Calculated properties

V₂AlC MAX phase (P6₃/mmc) by PET-OMAD-S (machine-learned potential) → atomic volume 11.7 A^3/atom
ordered AgAlSe₁.₅Te₀.₅ (C2) by DFT-PBEsol → atomic volume 25.4 A^3/atom